Simulation summary

Co₃F₈·2H₂O [No. 2] was studied in r2SCAN+U shifted to the HSE06 gap, where its refractive index at 589 nm in a direction 43° from the a axis equals 1.66, its real part of the refractive index at 589 nm with the electric field 44° off the b axis equals 1.74 and its principal refractive index at 589 nm (axis nearly normal to the ab plane) equals 1.96.
Within r2SCAN+rVV10 shifted to the HSE06 gap, SnY₂K₂S₆ [No. 12] is found to have an index of refraction at 589 nm for light polarized perpendicular to the ab-plane of 2.19, a refractive index at 589 nm for light polarized along b of 2.46 and a refractive index along the a axis at 589 nm of 2.46.
Within r2SCAN+U shifted to the HSE06 gap, FeLaBa₂O₅ [No. 14] is found to have a refractive index at 589 nm for light polarized along b of 1.98, a refractive index at 589 nm in a direction 30° from the a axis of 1.99 and a refractive index at 589 nm at 59° to the c axis of 2.01.
AgBi2O3F [P21/m] was studied in r2SCAN+rVV10 shifted to the HSE06 gap, where its refractive index at 589 nm in a direction 31° from the a axis equals 2.31, its refractive index at 589 nm at 20° to the c axis equals 2.42 and its refractive index at 589 nm for light polarized along b equals 2.48.
BiAsS₃ [No. 62] was studied in r2SCAN+rVV10 shifted to the HSE06 gap, where its refractive index along the a axis at 589 nm equals 4.55, its refractive index at 589 nm for light polarized along b equals 4.11 and its refractive index for 589 nm light polarised parallel to the c-axis equals 3.98.
C₁₄H₁₃Cl₂NO₃ [No. 2] was studied in r2SCAN+rVV10 shifted to the HSE06 gap, where its refractive index at 589 nm in a direction 56° from the a axis equals 1.64, its refractive index at 589 nm in a direction 46° from the a axis equals 1.77 and its real part of the refractive index at 589 nm with the electric field 17° off the b axis equals 2.03.
Within r2SCAN shifted to the HSE06 gap, ZrU₃Rb₂O₁₂ [No. 166] is found to have a n_⊥c (λ = 589 nm) of 2.01 and a refractive index for 589 nm light polarised parallel to the c-axis of 2.00.
Within r2SCAN shifted to the HSE06 gap, UPd₂S₄ [No. 88] is found to have a n_⊥c (λ = 589 nm) of 3.94 and a refractive index for 589 nm light polarised parallel to the c-axis of 3.49.
Within r2SCAN+U shifted to the HSE06 gap, TiMg₁₄CaO₁₆ [No. 47] is found to have a refractive index along the a axis at 589 nm of 1.80, a refractive index at 589 nm for light polarized along b of 1.78 and a refractive index for 589 nm light polarised parallel to the c-axis of 1.81.
Within r2SCAN+U shifted to the HSE06 gap, UGaSrO₅ [No. 15] is found to have a refractive index at 589 nm in a direction 29° from the a axis of 1.90, a refractive index at 589 nm for light polarized along b of 1.92 and a refractive index at 589 nm at 52° to the c axis of 1.93.
Within r2SCAN shifted to the HSE06 gap, urusovite (CuAlO₅As) is found to have a refractive index at 589 nm at 38° to the c axis of 1.64, a refractive index at 589 nm in a direction 49° from the a axis of 1.72 and a refractive index at 589 nm for light polarized along b of 1.75. In the lab, it shows a refractive index of 1.718 (at 589 nm, middle principal value).
Within r2SCAN+rVV10 shifted to the HSE06 gap, HgMgCl₄ [No. 12] is found to have a refractive index at 589 nm in a direction 41° from the a axis of 1.88, a refractive index at 589 nm for light polarized along b of 1.94 and a refractive index at 589 nm at 11° to the c axis of 1.96.
Within r2SCAN+rVV10 shifted to the HSE06 gap, CsTlS₂H₂ [No. 87] is found to have a n_⊥c (λ = 589 nm) of 2.31 and a refractive index for 589 nm light polarised parallel to the c-axis of 2.27.
SnIn₁₀S₁₄ [No. 6] was studied in r2SCAN shifted to the HSE06 gap, where its refractive index at 589 nm for light polarized along b equals 3.04, its refractive index at 589 nm in a direction 46° from the a axis equals 3.14 and its refractive index at 589 nm at 35° to the c axis equals 3.18.
C₆H₃ClN₂O₅ [No. 4] was studied in r2SCAN+rVV10 shifted to the HSE06 gap, where its refractive index at 589 nm at 53° to the c axis equals 1.70, its refractive index at 589 nm for light polarized along b equals 2.05 and its refractive index at 589 nm in a direction 31° from the a axis equals 2.31.
Within r2SCAN+U+rVV10 shifted to the HSE06 gap, LiTi3Cl8 [Cm] is found to have a refractive index at 589 nm for light polarized along b of 1.11, an index of refraction at 589 nm for light polarized perpendicular to the ab-plane of 1.85 and a refractive index along the a axis at 589 nm of 2.03.
Ba2Ag2NpS5 [C2/m] was studied in r2SCAN+rVV10 shifted to the HSE06 gap, where its refractive index at 589 nm in a direction 5° from the a axis equals 2.63, its refractive index at 589 nm for light polarized along b equals 2.71 and its principal refractive index at 589 nm (axis nearly normal to the ab plane) equals 2.79.
Within r2SCAN shifted to the HSE06 gap, RuSbO₄ [No. 14] is found to have a refractive index at 589 nm in a direction 6° from the a axis of 2.99, a refractive index at 589 nm for light polarized along b of 3.10 and a principal refractive index at 589 nm (axis nearly normal to the ab plane) of 3.28.
Within r2SCAN+U shifted to the HSE06 gap, SrMnC₂O₆ [No. 148] is found to have a n_⊥c (λ = 589 nm) of 1.75 and a refractive index for 589 nm light polarised parallel to the c-axis of 1.56.
MgCd5As2Cl6 [P-3m1] was studied in r2SCAN+rVV10 shifted to the HSE06 gap, where its n_⊥c (λ = 589 nm) equals 2.24 and its refractive index for 589 nm light polarised parallel to the c-axis equals 2.31.
Nb₃SeBr₆Cl [No. 156] was studied in r2SCAN+rVV10 shifted to the HSE06 gap, where its n_⊥c (λ = 589 nm) equals 2.46 and its refractive index for 589 nm light polarised parallel to the c-axis equals 3.01.
K2TlAuCl6 [P-1] was studied in r2SCAN+rVV10 shifted to the HSE06 gap, where its principal refractive index at 589 nm (axis nearly normal to the ab plane) equals 2.39, its refractive index at 589 nm in a direction 29° from the a axis equals 2.29 and its real part of the refractive index at 589 nm with the electric field 54° off the b axis equals 3.79.
Within r2SCAN+rVV10 shifted to the HSE06 gap, Ag₂Ba₂Se₃ [No. 12] is found to have a refractive index at 589 nm in a direction 19° from the a axis of 2.71, a refractive index at 589 nm at 51° to the c axis of 2.85 and a refractive index at 589 nm for light polarized along b of 2.86.
zinc chromate [No. 14] was studied in r2SCAN shifted to the HSE06 gap, where its refractive index at 589 nm in a direction 9° from the a axis equals 2.29, its refractive index at 589 nm for light polarized along b equals 2.30 and its principal refractive index at 589 nm (axis nearly normal to the ab plane) equals 2.33.